Calculated properties

ScAuIn (P6_3/mmc, no. 194); r2SCAN; absorption cross section per particle volume (C_abs/V) for a small sphere immersed in water, 400 to 700 nm 18 μm²/μm³; absorption cross section per particle volume (C_abs/V) for a small sphere immersed in water, 700 to 1350 nm 5.9 μm²/μm³
Zr2Ir3Si4 (Cmce); r2SCAN; absorption cross section per particle volume (C_abs/V) for a small sphere immersed in water, 400 to 700 nm 13 μm²/μm³; absorption cross section per particle volume (C_abs/V) for a small sphere immersed in water, 700 to 1350 nm 4.4 μm²/μm³
Hf2VMn3 (R-3m); r2SCAN; absorption cross section per particle volume (C_abs/V) for a small sphere immersed in water, 400 to 700 nm 12 μm²/μm³; absorption cross section per particle volume (C_abs/V) for a small sphere immersed in water, 700 to 1350 nm 4.6 μm²/μm³
CaPdGa11 (C2/m, no. 12); r2SCAN; absorption cross section per particle volume (C_abs/V) for a small sphere immersed in water, 400 to 700 nm 6.5 μm²/μm³; absorption cross section per particle volume (C_abs/V) for a small sphere immersed in water, 700 to 1350 nm 1.8 μm²/μm³
Ba4Pt3Ge (Pmm2); r2SCAN; absorption cross section per particle volume (C_abs/V) for a small sphere immersed in water, 400 to 700 nm 15 μm²/μm³; absorption cross section per particle volume (C_abs/V) for a small sphere immersed in water, 700 to 1350 nm 5.8 μm²/μm³
L21 HoAg2In; r2SCAN; absorption cross section per particle volume (C_abs/V) for a small sphere immersed in water, 400 to 700 nm 18 μm²/μm³; absorption cross section per particle volume (C_abs/V) for a small sphere immersed in water, 700 to 1350 nm 6.1 μm²/μm³
Mg2InGa5 (Pbam); r2SCAN; absorption cross section per particle volume (C_abs/V) for a small sphere immersed in water, 400 to 700 nm 4.1 μm²/μm³; absorption cross section per particle volume (C_abs/V) for a small sphere immersed in water, 700 to 1350 nm 0.80 μm²/μm³
TiRh3Zn2 (Cmmm, no. 65); r2SCAN; absorption cross section per particle volume (C_abs/V) for a small sphere immersed in water, 400 to 700 nm 9.4 μm²/μm³; absorption cross section per particle volume (C_abs/V) for a small sphere immersed in water, 700 to 1350 nm 5.0 μm²/μm³
Sc3PdPt2In3 (P-62m, no. 189); r2SCAN; absorption cross section per particle volume (C_abs/V) for a small sphere immersed in water, 400 to 700 nm 16 μm²/μm³; absorption cross section per particle volume (C_abs/V) for a small sphere immersed in water, 700 to 1350 nm 4.8 μm²/μm³
Zn4Ga9Al11 (Cmmm); r2SCAN; absorption cross section per particle volume (C_abs/V) for a small sphere immersed in water, 400 to 700 nm 2.9 μm²/μm³; absorption cross section per particle volume (C_abs/V) for a small sphere immersed in water, 700 to 1350 nm 0.84 μm²/μm³
LiGe (I41/amd); r2SCAN; absorption cross section per particle volume (C_abs/V) for a small sphere immersed in water, 400 to 700 nm 12 μm²/μm³; absorption cross section per particle volume (C_abs/V) for a small sphere immersed in water, 700 to 1350 nm 5.6 μm²/μm³
Mg12In3Ga (P4/mmm); r2SCAN; absorption cross section per particle volume (C_abs/V) for a small sphere immersed in water, 400 to 700 nm 7.5 μm²/μm³; absorption cross section per particle volume (C_abs/V) for a small sphere immersed in water, 700 to 1350 nm 1.8 μm²/μm³
SrMgSn (P6_3mc, no. 186); r2SCAN; absorption cross section per particle volume (C_abs/V) for a small sphere immersed in water, 400 to 700 nm 13 μm²/μm³; absorption cross section per particle volume (C_abs/V) for a small sphere immersed in water, 700 to 1350 nm 1.1 μm²/μm³
ScRh3 (I4/mmm, no. 139); r2SCAN; absorption cross section per particle volume (C_abs/V) for a small sphere immersed in water, 400 to 700 nm 12 μm²/μm³; absorption cross section per particle volume (C_abs/V) for a small sphere immersed in water, 700 to 1350 nm 3.1 μm²/μm³
Y3Pd12Al (P4/mmm, no. 123); r2SCAN; absorption cross section per particle volume (C_abs/V) for a small sphere immersed in water, 400 to 700 nm 10 μm²/μm³; absorption cross section per particle volume (C_abs/V) for a small sphere immersed in water, 700 to 1350 nm 6.5 μm²/μm³
Sr2MgAg4In3 (P-4m2, no. 115); r2SCAN; absorption cross section per particle volume (C_abs/V) for a small sphere immersed in water, 400 to 700 nm 35 μm²/μm³; absorption cross section per particle volume (C_abs/V) for a small sphere immersed in water, 700 to 1350 nm 4.0 μm²/μm³
ThRuHg (Cmcm, no. 63); r2SCAN; absorption cross section per particle volume (C_abs/V) for a small sphere immersed in water, 400 to 700 nm 12 μm²/μm³; absorption cross section per particle volume (C_abs/V) for a small sphere immersed in water, 700 to 1350 nm 4.0 μm²/μm³
Ti2RhSi2 (C2/m, no. 12); r2SCAN; absorption cross section per particle volume (C_abs/V) for a small sphere immersed in water, 400 to 700 nm 15 μm²/μm³; absorption cross section per particle volume (C_abs/V) for a small sphere immersed in water, 700 to 1350 nm 4.7 μm²/μm³
Y4AuTeSe2 (P2/m, no. 10); r2SCAN+rVV10; absorption cross section per particle volume (C_abs/V) for a small sphere immersed in water, 400 to 700 nm 26 μm²/μm³; absorption cross section per particle volume (C_abs/V) for a small sphere immersed in water, 700 to 1350 nm 11 μm²/μm³
CaPdGa3 (I4mm); r2SCAN; absorption cross section per particle volume (C_abs/V) for a small sphere immersed in water, 400 to 700 nm 22 μm²/μm³; absorption cross section per particle volume (C_abs/V) for a small sphere immersed in water, 700 to 1350 nm 4.0 μm²/μm³
Y2Au6In (P-3m1, no. 164); r2SCAN; absorption cross section per particle volume (C_abs/V) for a small sphere immersed in water, 400 to 700 nm 26 μm²/μm³; absorption cross section per particle volume (C_abs/V) for a small sphere immersed in water, 700 to 1350 nm 4.1 μm²/μm³
Zr6ZnN (P-1, no. 2); r2SCAN; absorption cross section per particle volume (C_abs/V) for a small sphere immersed in water, 400 to 700 nm 14 μm²/μm³; absorption cross section per particle volume (C_abs/V) for a small sphere immersed in water, 700 to 1350 nm 4.7 μm²/μm³
BaNi3P3 (Pm-3n); r2SCAN; absorption cross section per particle volume (C_abs/V) for a small sphere immersed in water, 400 to 700 nm 38 μm²/μm³; absorption cross section per particle volume (C_abs/V) for a small sphere immersed in water, 700 to 1350 nm 3.9 μm²/μm³
NbFe4Ir (F-43m, no. 216); r2SCAN; absorption cross section per particle volume (C_abs/V) for a small sphere immersed in water, 400 to 700 nm 11 μm²/μm³; absorption cross section per particle volume (C_abs/V) for a small sphere immersed in water, 700 to 1350 nm 3.7 μm²/μm³
Ga5Bi (Cmmm, no. 65); r2SCAN; absorption cross section per particle volume (C_abs/V) for a small sphere immersed in water, 400 to 700 nm 5.5 μm²/μm³; absorption cross section per particle volume (C_abs/V) for a small sphere immersed in water, 700 to 1350 nm 1.1 μm²/μm³
Y2ZrPd9 (P4/mmm, no. 123); r2SCAN; absorption cross section per particle volume (C_abs/V) for a small sphere immersed in water, 400 to 700 nm 8.1 μm²/μm³; absorption cross section per particle volume (C_abs/V) for a small sphere immersed in water, 700 to 1350 nm 2.8 μm²/μm³
TaNiP (P21/m); r2SCAN; absorption cross section per particle volume (C_abs/V) for a small sphere immersed in water, 400 to 700 nm 11 μm²/μm³; absorption cross section per particle volume (C_abs/V) for a small sphere immersed in water, 700 to 1350 nm 5.4 μm²/μm³
Nb6RuIn (Pm-3); r2SCAN; absorption cross section per particle volume (C_abs/V) for a small sphere immersed in water, 400 to 700 nm 11 μm²/μm³; absorption cross section per particle volume (C_abs/V) for a small sphere immersed in water, 700 to 1350 nm 2.4 μm²/μm³
ThRu3Si2 (P6/mmm, no. 191); r2SCAN; absorption cross section per particle volume (C_abs/V) for a small sphere immersed in water, 400 to 700 nm 15 μm²/μm³; absorption cross section per particle volume (C_abs/V) for a small sphere immersed in water, 700 to 1350 nm 4.5 μm²/μm³
HfTi2Bi (P4/mmm, no. 123); r2SCAN; absorption cross section per particle volume (C_abs/V) for a small sphere immersed in water, 400 to 700 nm 11 μm²/μm³; absorption cross section per particle volume (C_abs/V) for a small sphere immersed in water, 700 to 1350 nm 3.7 μm²/μm³
Cu5Au6In (P2/m, no. 10); r2SCAN; absorption cross section per particle volume (C_abs/V) for a small sphere immersed in water, 400 to 700 nm 28 μm²/μm³; absorption cross section per particle volume (C_abs/V) for a small sphere immersed in water, 700 to 1350 nm 1.1 μm²/μm³
PaIrAl5 (P4/mmm, no. 123); r2SCAN; absorption cross section per particle volume (C_abs/V) for a small sphere immersed in water, 400 to 700 nm 17 μm²/μm³; absorption cross section per particle volume (C_abs/V) for a small sphere immersed in water, 700 to 1350 nm 5.0 μm²/μm³